Within PBEsol, NbNiGe (Pnma) (r2SCAN structure, axes b < a < c) is found to have an areal ballistic conductance for transport normal to the (001) plane of 0.358 ×10¹⁵ S/m², an areal ballistic conductance for transport normal to the (100) plane of 0.492 ×10¹⁵ S/m², an areal ballistic conductance for transport normal to the (010) plane of 0.304 ×10¹⁵ S/m², an areal ballistic conductance for transport normal to the (110) plane of 0.349 ×10¹⁵ S/m², an areal ballistic conductance for transport normal to the (101) plane of 0.447 ×10¹⁵ S/m² and an areal ballistic conductance for transport normal to the (011) plane of 0.332 ×10¹⁵ S/m².

Within r2SCAN, Sr₅Sn₃ (I4/mcm) (r²SCAN geometry) (remark: the structure isn't fully relaxed; its Fermi surface is small, so slight doping could change this greatly) is found to have an areal ballistic conductance for transport normal to the (001) plane of 0.0148 ×10¹⁵ S/m², an areal ballistic conductance for transport normal to the (100) plane of 0.0227 ×10¹⁵ S/m², an areal ballistic conductance for transport normal to the (110) plane of 0.0230 ×10¹⁵ S/m², an areal ballistic conductance for transport normal to the (101) plane of 0.0219 ×10¹⁵ S/m² and an areal ballistic conductance for transport normal to the (111) plane of 0.0224 ×10¹⁵ S/m².